compound, symmetry, system, theory, remark, surface energy [J/m²], experiment
hexagonal Lu2O3(0001) slab, -, 11.4 Å thin film, DFT (r2SCAN), doubtful: it includes the strain energy of another functional's geometry, 0.89, -
MoN(10-10) slab, "P6_3/mmc, hexagonal", 4.9 Å thin film, MACE-MPA-0 (machine-learned potential), -, 1.63, -
GaAl2PAs2(010) slab, "Imm2, orthorhombic", 6.0 Å thin film, PBE+D3(BJ), -, 1.05, -
NdRh2Si2(100) slab, "I4/mmm, tetragonal", 6.1 Å thin film, optB88-vdW, doubtful: it includes the strain energy of another functional's geometry, 1.97, -
ordered PbS0.5Te0.5(010) slab, "C2/m, monoclinic", 17.6 Å thin film, PET-OMAD-S (machine-learned potential), -, 0.32, -
beta-Si3N4(0001) slab, "P6_3/m, hexagonal", 7.3 Å thin film, DFT-PBE, -, 2.69, Si3N4 (phase not stated): mean surface energy 1.8 J/m² (clean powder)
FeB-type HfSi, Pnma, "(100) surface, 3.4 Å film", SevenNet-0 (machine-learned potential), -, 2.31, -
rock-salt AlAs, Fm-3m, "(001) surface, 10.5 Å film", PBE+D3(BJ), doubtful: it includes the strain energy of another functional's geometry, 0.68, -
C40 NbSi2, P6422, "(0001) surface, 11.0 Å film", DFT (r2SCAN), doubtful: it includes the strain energy of another functional's geometry, 2.41, -
ilmenite NiTiO3(0001) slab, -, 4.5 Å thin film, rigid-ion Morse (force field), not the ground state, 2.41, -
HgCdSTe(11-20) slab, "R3m, rhombohedral", 6.6 Å thin film, PET-MAD-S 1.6+D3(BJ) (machine-learned potential), -, 0.38, -
TiMoGe2Si2(110) slab, "F222, orthorhombic", 8.4 Å thin film, SevenNet-0 (machine-learned potential), -, 1.18, -